Simulation summary

Q: What does r2SCAN+rVV10 give for a neutral S atom on P's site in mixed-dimer (2×4) reconstruction of clean InP(001) (2.77 nm² cell) (remark: this method missed its lab check; includes a rearrangement of the surface)?
A: The segregation energy from the seventh atomic layer to the fifth atomic layer (negative if favourable) is -0.17 eV.